{"compound": "the aqueous conversion of [Mg(C2H4NO2)(OH)(H2O)3] (octahedral, singlet, ligand bound by 1 amine N and 1 carboxyl O) to [Mg(C2H4NO2)(OH)(H2O)2] (trigonal bipyramidal, singlet, ligand bound by 1 amine N and 1 carboxyl O)", "system": "balanced by liquid water; ligand, in any protonation state: glycinate", "method": "LC-ωPBE-D3(BJ)/SMD//B3LYP-D4 with no outer waters", "remark": "not checked against measurements", "standard Gibbs free energy change at 25 °C [kJ/mol]": -4.7}